Simulation summary

| Crystal | Case | Method | Remark | Stable charge state across the a-Si3N4 band gap [e] |
|---|---|---|---|---|
| regular Si atom (as a self-trapping site) near the interface of SiO2 on Si3N4 | at a depth of 0.8 Å in amorphous SiO2 from interface 2, with 1 N and 3 O nearest neighbors | HSE06 | one site in one model; shallow levels aren't counted | 0.00 |